Simulation summary

cubic InP (F-43m), complex formed by a selenium atom occupying a phosphorus lattice site and a beryllium atom occupying an indium lattice site, q = 0, C3v; r2SCAN; average Be–P bond length (3 bonds of the defect Be, 64-site supercell, single k-point) 2.233 Å; net integrated spin magnetization 0 μB